Calculated properties

Ni(CH2CHCH2)2 adsorbed on the Ni/Si termination of NiSi(111)
functional: rev-vdW-DF2
remark: this method missed its lab check on binding energies
Gibbs free energy change on adsorption (harmonic) at 200 °C and 10 Pa: -1.78 eV
Gibbs free energy change on adsorption (harmonic) at 300 °C and 10 Pa: -1.49 eV
Gibbs free energy change on adsorption (harmonic) at 400 °C and 10 Pa: -1.21 eV

Mo(321) with adsorbed BH2N(CH3)2
functional: rev-vdW-DF2
remark: this method missed its lab check on binding energies
Gibbs free energy change on adsorption (harmonic) at 200 °C and 10 Pa: -1.03 eV
Gibbs free energy change on adsorption (harmonic) at 300 °C and 10 Pa: -0.76 eV
Gibbs free energy change on adsorption (harmonic) at 400 °C and 10 Pa: -0.49 eV

CH3I adsorbed on Si-terminated tetragonal WSi2(112)
functional: r²SCAN+rVV10//rev-vdW-DF2
remark: the same calculation in rev-vdW-DF2 missed its lab check on binding energies
Gibbs free energy change on adsorption (harmonic) at 200 °C and 10 Pa: 0.49 eV
Gibbs free energy change on adsorption (harmonic) at 300 °C and 10 Pa: 0.71 eV
Gibbs free energy change on adsorption (harmonic) at 400 °C and 10 Pa: 0.92 eV

CH3I adsorbed on the Si/Ti termination of Ti5Si3(0001)
functional: optB88-vdW//rev-vdW-DF2
remark: the same calculation in rev-vdW-DF2 missed its lab check on binding energies; the program warned about an electronic state; some starts fell apart, so it may be short-lived
Gibbs free energy change on adsorption (harmonic) at 200 °C and 10 Pa: -0.13 eV
Gibbs free energy change on adsorption (harmonic) at 300 °C and 10 Pa: 0.09 eV
Gibbs free energy change on adsorption (harmonic) at 400 °C and 10 Pa: 0.30 eV

SiH3I adsorbed on the (110) facet of Mo3Si with Si as the terminating layer
functional: rev-vdW-DF2
remark: this method missed its lab check on binding energies; some starts fell apart, so it may be short-lived
Gibbs free energy change on adsorption (harmonic) at 200 °C and 10 Pa: -0.44 eV
Gibbs free energy change on adsorption (harmonic) at 300 °C and 10 Pa: -0.18 eV
Gibbs free energy change on adsorption (harmonic) at 400 °C and 10 Pa: 0.08 eV

Ni(111) with adsorbed NHNH
functional: rev-vdW-DF2
remark: this method missed its lab check on binding energies
Gibbs free energy change on adsorption (harmonic) at 200 °C and 10 Pa: -0.64 eV
Gibbs free energy change on adsorption (harmonic) at 300 °C and 10 Pa: -0.37 eV
Gibbs free energy change on adsorption (harmonic) at 400 °C and 10 Pa: -0.11 eV

CO adsorbed on the (111) facet of NiSi2 with Si as the terminating layer
functional: optB88-vdW//rev-vdW-DF2
remark: the same calculation in rev-vdW-DF2 missed its lab check on binding energies
Gibbs free energy change on adsorption (harmonic) at 200 °C and 10 Pa: 0.84 eV
Gibbs free energy change on adsorption (harmonic) at 300 °C and 10 Pa: 1.06 eV
Gibbs free energy change on adsorption (harmonic) at 400 °C and 10 Pa: 1.27 eV

(CH3)3CNH2 adsorbed on the (110) facet of Mo5Si3 with Si as the terminating layer
functional: r²SCAN+rVV10//rev-vdW-DF2
remark: the same calculation in rev-vdW-DF2 missed its lab check on binding energies
Gibbs free energy change on adsorption (harmonic) at 200 °C and 10 Pa: 0.22 eV
Gibbs free energy change on adsorption (harmonic) at 300 °C and 10 Pa: 0.49 eV
Gibbs free energy change on adsorption (harmonic) at 400 °C and 10 Pa: 0.75 eV